At the RPBE on r2SCAN geometries level, Pt diffusion via vacancies in tantalum diboride (TaB2) (P6/mmm) (on the Ta sublattice, in a pair with one Ta vacancy) (remark: not checked against measurements; activation energies built on it missed their lab check) shows a migration barrier (within the (001) plane) of 4.90 eV, a upper bound on the migration barrier (in all three dimensions) of 7.19 eV and a top of the highest hop in which the guest moves (above the lowest guest-vacancy pair) of 4.90 eV.

At the B2GP-PLYP-D3(BJ)//ωB97X-D3(BJ) level, the gas-phase dissociative electron attachment e⁻ + MnCp(CO)2(NH3) → Mn(CO)2(NH3)⁻ + Cp (remark: not checked against measurements; the double hybrid and the other functionals disagree; a ground state's spin is unsure) shows a thermochemical threshold energy at 0 K of 4.98 eV.

According to HISS, a Hf vacancy (V(Hf)) in HZO (HfZrO4) (Pc) (M_tot = 0 μ_B at q = 0, M_tot = 1 μ_B at q = -1) (remark: the same atoms are lower as another defect; a lower electronic state was found; the carrier changes its orbital on the way; one vibration describes it poorly; such barriers missed their lab check, and real ones can be far lower) has a Marcus capture barrier (electron capture at charge 0) of 0.03 eV.

At the harmonic transition-state theory on rev-vdW-DF2 level, the loss of one O atom from adsorbed HCHO to the Mo(110) surface, leaving CH2* and O*, at a chlorine precoverage of 8.9 atoms per nm² (lateral cell area: 1.12 nm²) (remark: this method missed its lab check on clean surfaces' barriers; the layer rearranges into a higher form than its reference, and a lower one may exist) shows a log10 of the forward rate constant in s⁻¹ (200 °C) of 7.9, a log10 of the forward rate constant in s⁻¹ (300 °C) of 8.8, a log10 of the forward rate constant in s⁻¹ (400 °C) of 9.5 and a log10 of the backward rate constant in s⁻¹ (300 °C, per site at unit coverages) of -4.3.

According to HSE06, interstitial fluorine near the interface between Si4O5N2 and Si(001) (on the a-Si4O5N2 side, 0.6 Å from interface 2, bonds to Si: 1 at charge +1, 1 at charge -1) (remark: one site in one model; its rebonding leaves an atom further out short of a bond; this method missed its lab check) has an isotropic Si-29 hyperfine coupling of the atom with the most spin (charge state 0) of -108.2 MHz.

According to r2SCAN, W_Si at the Si core of the basal-plane 90° Shockley partial dislocation in silicon carbide (SiC) (P63mc) (4H polytype, Burgers vector 1/3⟨1-100⟩, line along ⟨11-20⟩, glide plane (0001), core structure: glide set, with the double-period reconstruction, one defect per 12.3 Å of line) has a distance from W to its nearest atom (at the core, charge 0) of 2.05 Å, a Löwdin charge of W (at the core, charge 0) of 1.03 e, a Hirshfeld moment of W (at the core, charge 0) of 1.32 μB, a distance of its best site from the core's centre (charge 0) of 2.1 Å and an excess Voronoi volume of its best site in the clean core (charge 0) of 8.1 %.

At the r2SCAN+rVV10 level, the band of the Mo-O stretch of O bonded to Mo (the lower in wavenumber of 2 such; one mode per cell) at the reacting site after the step O-H* + O-MoO2Cl* → (O)2MoO2* + HCl (earlier: MoO2Cl2 binds at O-H and loses Cl as HCl) on amorphous InGaZnO4 slab bearing 6.9 OH per square nanometer of surface (A_cell = 1.2 nm²) (remark: one small patch, and a learned potential made the glass; the product may have lower forms) shows a mean length of the stretching bonds of 1.731 Å and a Cartesian force constant between the bond's two atoms (along the bond) of 40.7 eV/Å².

At the HSE06 level, interstitial Ir (Ir(i)) in α-quartz silica (P3221) (charge +2, spin 1/2, about C1 symmetry, nucleus: Si with 4 O at 1.58 to 1.68 Å, 2.94 Å from the atom with the most spin) (remark: the isotropic part lacks core polarization) shows a principal ²⁹Si hyperfine value (smallest in size) of 2.19 MHz, a principal ²⁹Si hyperfine value (middle in size) of 2.93 MHz and a principal ²⁹Si hyperfine value (largest in size) of 3.94 MHz.

At the ωB97M-V/SMD//B3LYP-D4 level, the aqueous cleavage of the Si-N bond of SiH(OH)2-NHSiH3 (a cluster model of silicon nitride) by two HF (3 further explicit waters, etchant at 1 mol/L, its parts already together, associative path) (remark: this method missed its lab check; the change with temperature is unreliable; ωB97M-V's Si-N barriers are far below those from measured etch rates) shows a Gibbs energy barrier at 80 °C (largest rise from the reactants or any minimum reached first) of 56.6 kJ/mol and a log10 of the Eyring rate per bond in s⁻¹ (80 °C, 1 mol/L of preassociated etchant) of 4.5.

According to DD-PBE0 on HSE06 geometries, Pd on Ge's site in rutile GeO2 (P42/mnm) (charge -1, spin 1/2, about C2h symmetry, nucleus: Ge with 6 O at 1.80 to 1.92 Å, 3.47 Å from the atom with the most spin, mean of 4 alike) (remark: the isotropic part lacks core polarization) has an isotropic ⁷³Ge hyperfine coupling a of -6.91 MHz and an axial ⁷³Ge hyperfine coupling b (A∥ = a + 2b) of -0.38 MHz.

According to rev-vdW-DF2, an acac adlayer on the Al-terminated (10-11) surface of Ni2Al3 (1.93 nm² cell, acac: acetylacetonate) has a work function (2.1 per nm²) of 3.01 eV, a mean Bader charge per adsorbate (2.1 per nm²) of -2.56 e, a work function (2.6 per nm²) of 3.06 eV, a mean Bader charge per adsorbate (2.6 per nm²) of -2.51 e, a work function (3.1 per nm²) of 2.87 eV and a mean Bader charge per adsorbate (3.1 per nm²) of -2.28 e.

At the harmonic transition-state theory on rev-vdW-DF2 level, the reaction Ti(CH3NCH2)(N(CH3)2)Cl2* → Ti(N(CH3)2)Cl2* + CH3NCH2* on Si/Ti-terminated Ti5Si3(0001) (remark: this method missed its lab check on barriers; the program warned about an electronic state) shows a log10 of the forward rate constant in s⁻¹ (200 °C) of 12.0, a log10 of the forward rate constant in s⁻¹ (300 °C) of 12.1, a log10 of the forward rate constant in s⁻¹ (400 °C) of 12.2 and a log10 of the backward rate constant in s⁻¹ (300 °C, per site at unit coverages) of 2.0.